Calculated properties

[BEEF-vdW] monoclinic Bi₂ScO₄F (space group C2/m): heat of formation = -2.18 eV per atom
[DFT (PBEsol)] orthorhombic CaLiAuAl (space group Cmc2₁): heat of formation = -0.53 eV per atom
[DFT (PBEsol)] rhombohedral ordered Hg₀.₄Zn₀.₆S₀.₄Se₀.₆ (space group R3m): heat of formation = -0.48 eV per atom
[PET-OMAD-S (machine-learned potential)] tetragonal CuIn₃Sb₂Te₂ (space group P4̄m2): heat of formation = -0.14 eV per atom
[WC] tetragonal CsIn₄Br₅ (space group I4/m) (remark: doubtful: it includes the strain energy of another functional's geometry): heat of formation = -0.89 eV per atom
[DFT (PBEsol)] orthorhombic ZrNbNiSi₃ (space group Amm2): heat of formation = -0.57 eV per atom
[MS2] tetragonal AgH₄MoNO₄ (space group I4̄) (remark: doubtful: it includes the strain energy of another functional's geometry): heat of formation = -0.90 eV per atom
[DFT (PBEsol)] rhombohedral ordered SnS₁.₅Se₀.₂₅Te₀.₂₅ (space group R3m): heat of formation = -0.37 eV per atom
[DFT (r2SCAN)] rhombohedral Rh₂PtNiAl₄ (space group R3̄m): heat of formation = -0.96 eV per atom
[AM05] MgAg2GeS4 (space group P-42m): heat of formation = -0.49 eV per atom
[DFT (LDA)] trigonal Y₃Sb₂Te (space group P3̄m1): heat of formation = -1.33 eV per atom
[hybrid DFT (HSE06)] orthorhombic Ta₂NbCN₂ (space group Imm2): heat of formation = -0.99 eV per atom
[DFT (PBEsol)] rhombohedral ordered Hg₀.₆Mg₀.₄Se (space group R3m): heat of formation = -0.60 eV per atom
[DFT (LDA)] ZrTaB4 (space group Immm): heat of formation = -0.92 eV per atom
[r²SCAN+SOC] monoclinic ordered HfMoS₀.₅Se₂.₅Te (space group Pm) (remark: doubtful: it includes the strain energy of another functional's geometry): heat of formation = -0.85 eV per atom
[DFT (LDA)] monoclinic tritin tetroxide (space group P2₁/c): heat of formation = -1.59 eV per atom